First-principles data

formula; symmetry; system; theory; remark; quadrupole coupling eQVzz/h of ⁶⁹Ga [MHz]; net spin on the atom (in its Voronoi cell) [electrons]
ZnGaInO4; #10; complex of a H interstitial and a missing Ga atom, Ga and Zn ordered in rows, charge -1, spin 1/2, about C1 symmetry, nucleus: Ga with 5 O at 1.86 to 2.18 Å, 1.89 Å from the atom with the most spin; PBEsol on HSE06 geometries; this charge is never the stable one; -9.61; -0.006